Computed values

r²SCAN gives vanadium dihydride in I4/mmm an elastic constant C11 of 257 GPa, an elastic constant C12 of 70.7 GPa, an elastic constant C13 of 54.0 GPa, an elastic constant C33 of 243 GPa, an elastic constant C44 of 46.0 GPa and an elastic constant C66 of 56.1 GPa.